Simulation summary

LuNiAl2 (space group No. 63) was studied in PBEsol+DMFT, where its long-time d-shell moment in the paramagnet (maximum over sites) equals 0.014 Bohr magnetons, its largest instantaneous d-shell moment m_inst equals 0.980 Bohr magnetons and its quasiparticle mass enhancement 1/Z equals 1.044.
Zn2TaN3 (space group No. 36) was studied in PBEsol, where its effective mass of electrons equals 0.75 m₀.